First-principles data

DFT-r2SCAN run on TiSi₂ [Cmcm], iodine trapped by the silicon vacancy, most favorable of the nonequivalent Si sites, I surrounded by 4 Ti and 8 Si atoms finished: I Bader charge = -0.62 e, volume of the I atom's Bader basin = 22.0 Å3